DFT results

## CH₃ on amidinate-precovered (1.3 iPr-amd nm⁻²) Si-terminated CoSi₂(111), 1.49 nm² cell, iPr-amd: N,N'-diisopropylacetamidinate
RPBE//rev-vdW-DF2 results
remark: the same calculation in rev-vdW-DF2 missed its lab check on clean surfaces
energy of adsorption (negative = exothermic): -1.65 eV

## AlH2(dmap) adsorbed on Ni(111), dmap: 1-dimethylamino-2-propoxide
RPBE//rev-vdW-DF2 results
remark: the same calculation in rev-vdW-DF2 missed its lab check; some starts fell apart, so it may be short-lived
energy of adsorption (negative = exothermic): -0.72 eV
ΔEf (vs. Al(s), CH₄(g), H₂O(g), NH₃(g), H₂(g)): 4.37 eV

## BH₃ on Ir(111) with 7.8 preadsorbed Cl atoms per nm², 1.03 nm² cell
RPBE//rev-vdW-DF2 results
remark: the same calculation in rev-vdW-DF2 missed its lab check on clean surfaces; the layer rearranges into a higher form than its reference, and a lower one may exist; the search may have missed a lower arrangement of the layer
energy of adsorption (negative = exothermic): -1.07 eV
change in adsorption energy relative to the clean surface (positive = weaker binding): 1.09 eV

## SiH₃CH₃* on NiSi₂(111) (Si-terminated) with 9.5 Cl per nm² pre-adsorbed, 1.15 nm² cell
RPBE//rev-vdW-DF2 results
remark: the same calculation in rev-vdW-DF2 missed its lab check on clean surfaces; the surface itself rearranges
energy of adsorption (negative = exothermic): 0.12 eV
change in adsorption energy relative to the clean surface (positive = weaker binding): -0.02 eV

## CH3 adsorbed on Rh(111) precovered with 1.3 hfac per nm², 1.57 nm² cell, hfac: hexafluoroacetylacetonate
optB88-vdW//rev-vdW-DF2 results
remark: the same calculation in rev-vdW-DF2 missed its lab check on clean surfaces
energy of adsorption (negative = exothermic): -2.13 eV

## hexafluoroacetylacetone (enol) adsorbed on β-Si3N4(0001) with 6.0 OH and 6.0 NH per nm², coverage 0.67 per nm², intact
HSE06-D3//r²SCAN+rVV10 results
remark: not checked against measurements; the surface is metastable, as it has a lower form
adsorption energy, defined as E(adsorbate/surface) − E(surface) − E(free adsorbate): -0.63 eV

## RuCp2 adsorbed on Ru(10-15) precovered with 8.9 CO per nm², 1.69 nm² cell
optB88-vdW//rev-vdW-DF2 results
remark: the same calculation in rev-vdW-DF2 missed its lab check on clean surfaces; an adsorbate's ring lies on the surface, and has nearly left its metal
energy of adsorption (negative = exothermic): -1.62 eV

## H3Si-N(CH3)2 adsorbed on the bare (100) surface of ZrN, coverage 0.73 per nm², intact
r²SCAN+rVV10 results
remark: this method missed its lab check
adsorption energy, defined as E(adsorbate/surface) − E(surface) − E(free adsorbate): -2.23 eV

## MoO₂(acac)2 adsorbed on Mo(321) precovered with 7.8 O per nm², 1.67 nm² cell, acac: acetylacetonate
RPBE//rev-vdW-DF2 results
remark: the same calculation in rev-vdW-DF2 missed its lab check on clean surfaces
energy of adsorption (negative = exothermic): -0.83 eV

## SiH2Cl2 adsorbed on Si-terminated MnP-type RhSi(011) (axes b < a < c) precovered with 4.4 PF3 per nm², 1.58 nm² cell
r²SCAN+rVV10//rev-vdW-DF2 results
remark: the same calculation in rev-vdW-DF2 missed its lab check on clean surfaces
energy of adsorption (negative = exothermic): -0.35 eV

## HCHO(ads) on nitrogen-terminated ε-TaN(10-11)
optB88-vdW//rev-vdW-DF2 results
remark: the same calculation in rev-vdW-DF2 missed its lab check
energy of adsorption (negative = exothermic): -3.21 eV
ΔEf (vs. CH₄(g), H₂O(g), H₂(g)): -0.95 eV

## C₂H₄ adsorbed on the clean Cu(100) surface, coverage 0.99 per nm², intact
rev-vdW-DF2 results
remark: the same calculation in r2SCAN+rVV10 missed its lab check
adsorption energy, defined as E(adsorbate/surface) − E(surface) − E(free adsorbate): -0.55 eV

## bare m-HfO₂(001) with adsorbed C₂H₄, coverage 0.95 per nm², intact
r²SCAN+rVV10 results
remark: the surface is metastable, as it has a lower form; a bond of the surface opens
adsorption energy, defined as E(adsorbate/surface) − E(surface) − E(free adsorbate): -1.24 eV

## SiH3Cl adsorbed on Si-terminated PtSi(011) (axes b < a < c) precovered with 3.8 CH3 per nm², 1.58 nm² cell
r²SCAN+rVV10//rev-vdW-DF2 results
remark: the same calculation in rev-vdW-DF2 missed its lab check on clean surfaces
energy of adsorption (negative = exothermic): -0.38 eV
change in adsorption energy relative to the clean surface (positive = weaker binding): -0.03 eV

## AlMe2(OiPr) adsorbed on bare hexagonal La2O3(0001), coverage 0.83 per nm², intact
HSE06-D3//r²SCAN+rVV10 results
remark: not checked against measurements; counts from the monomer, though the vapour can be largely dimers
adsorption energy, defined as E(adsorbate/surface) − E(surface) − E(free adsorbate): -3.45 eV

## CoCl2 adsorbed on Al/Co-terminated CoAl(110) precovered with 17.6 Co per nm², 0.91 nm² cell
RPBE//rev-vdW-DF2 results
remark: the same calculation in rev-vdW-DF2 missed its lab check on clean surfaces; may include the slab's own magnetism; it may split as it lands
energy of adsorption (negative = exothermic): -2.42 eV

## Co(CH₂CHCH₂)(CO)₃_ad on the CoSi(100) facet terminated by both Co and Si in the presence of 20.5 preadsorbed cobalt atoms per nm², 1.56 nm² cell
rev-vdW-DF2 results
remark: this method missed its lab check on clean surfaces; an adsorbed state may be short-lived; it may split as it lands
energy of adsorption (negative = exothermic): -4.10 eV

## HI adsorbed on the Si/Ti-terminated Ti₅Si₃(0001) surface
rev-vdW-DF2 results
remark: this method missed its lab check; the program warned about an electronic state; some starts fell apart, so it may be short-lived
energy of adsorption (negative = exothermic): -0.86 eV

## W(NtBu)2(NMe2)2 adsorbed on fluorinated wurtzite ZnO(10-10), with 11.9 F per nm², coverage 0.50 per nm², intact
rev-vdW-DF2//r²SCAN+rVV10 results
remark: not checked against measurements; the surface is metastable, as it has a lower form; a bond of the surface opens
adsorption energy, defined as E(adsorbate/surface) − E(surface) − E(free adsorbate): -2.01 eV

## SiH3N(CH3)2 adsorbed on Si-terminated IrSi(011) (axes b < a < c) precovered with 2.5 CH2CHCH2 per nm², 1.57 nm² cell
r²SCAN+rVV10//rev-vdW-DF2 results
remark: the same calculation in rev-vdW-DF2 missed its lab check on clean surfaces; the layer rearranges into a higher form than its reference, and a lower one may exist; it may split as it lands
energy of adsorption (negative = exothermic): -0.53 eV

## Al(CH₃)₂Cl on hfac-precovered (2.2 nm⁻²) Al-terminated θ-CuAl₂(001), 1.83 nm² cell, hfac: hexafluoroacetylacetonate
r²SCAN+rVV10//rev-vdW-DF2 results
remark: the same calculation in rev-vdW-DF2 missed its lab check on clean surfaces; the layer rearranges into a lower form than its reference; the layer has a lower arrangement that the search missed; the search may have missed a lower arrangement of the layer
energy of adsorption (negative = exothermic): -1.23 eV

## acetylacetone (enol) adsorbed on 4H-SiC(000-1), with one H on each top C atom, coverage 1.02 per nm², intact
ωB97M-V//r²SCAN+rVV10 results
remark: not checked against measurements
adsorption energy, defined as E(adsorbate/surface) − E(surface) − E(free adsorbate): -0.59 eV

## CO2 adsorbed on bare bixbyite Y2O3(111), coverage 0.52 per nm², intact
RPBE-D3//r²SCAN+rVV10 results
adsorption energy, defined as E(adsorbate/surface) − E(surface) − E(free adsorbate): -1.06 eV

## OH adsorbed on hydroxylated monoclinic ZrO2(001), with 7.5 bridging OH per nm², coverage 0.93 per nm², intact
HSE06-D3//r²SCAN+rVV10 results
remark: not checked against measurements
adsorption energy, defined as E(adsorbate/surface) − E(surface) − E(free adsorbate): -1.16 eV

## cyclo[C(CH₃)(SiI₃)CHCHCHCH]* on ZrSi₂(021), Si termination, indexed with c < a < b
rev-vdW-DF2 results
remark: this method missed its lab check
energy of adsorption (negative = exothermic): -1.27 eV
ΔE_form (ref. CH₄(g), SiH₄(g), HI(g), H₂(g)): 3.12 eV

## acetylacetone (enol) adsorbed on hydroxylated α-Al2O3(0001), with 5.1 terminal OH and 5.1 bridging OH per nm², coverage 0.73 per nm², intact
r²SCAN+rVV10 results
remark: not checked against measurements; a bond of the surface opens
adsorption energy, defined as E(adsorbate/surface) − E(surface) − E(free adsorbate): -1.53 eV

## H₂ on Si-precovered (14.8 nm⁻²), Si-terminated Mo₃Si(110), 1.35 nm² cell
rev-vdW-DF2 results
remark: this method missed its lab check on clean surfaces; the layer has a lower arrangement that the search missed
energy of adsorption (negative = exothermic): -0.07 eV

## Zn(C₂H₅)F adsorbed on the Pt (111) facet
rev-vdW-DF2 results
remark: this method missed its lab check
energy of adsorption (negative = exothermic): -1.15 eV
ΔEf [Zn(s), CH₄(g), HF(g), H₂(g) reference]: 0.61 eV

## atomic N adsorbed on GaN(0001), with three F for every four top Ga atoms, coverage 0.95 per nm²
HSE06-D3//r²SCAN+rVV10 results
remark: not checked against measurements; the slab has an unscreened polarization field; a bond of the surface opens
adsorption energy, defined as E(adsorbate/surface) − E(surface) − E(free adsorbate): -2.08 eV
energy of adsorption from half an isolated N₂ molecule: 2.82 eV

## SiH₂I₂(ads) on Si-terminated t-WSi₂(112) with preadsorbed Si (14.5 nm⁻²), 1.24 nm² cell
optB88-vdW//rev-vdW-DF2 results
remark: the same calculation in rev-vdW-DF2 missed its lab check on clean surfaces; the surface itself rearranges; the layer rearranges into a lower form than its reference; an adsorbed state may be short-lived; the search may have missed a lower arrangement of the layer
energy of adsorption (negative = exothermic): -0.94 eV
change in adsorption energy relative to the clean surface (positive = weaker binding): -0.24 eV

## MoF₅ on Si-terminated tetragonal MoSi₂(112) in the presence of preadsorbed molybdenum (19.4 × 10¹⁴ atoms/cm²), 1.24 nm² cell
r²SCAN+rVV10//rev-vdW-DF2 results
remark: the same calculation in rev-vdW-DF2 missed its lab check on clean surfaces; the surface itself rearranges; an adsorbed state may be short-lived; it may split as it lands
energy of adsorption (negative = exothermic): -6.70 eV
change in adsorption energy relative to the clean surface (positive = weaker binding): -3.29 eV

## MeOH adsorbed on fluorinated rutile GeO2(110), with 5.6 terminal F and 5.6 bridging F per nm², coverage 0.93 per nm², intact
HSE06-D3//r²SCAN+rVV10 results
remark: not checked against measurements; the gap nearly closes, so it's sensitive to the cell and method; depends on the slab's thickness
adsorption energy, defined as E(adsorbate/surface) − E(surface) − E(free adsorbate): -0.38 eV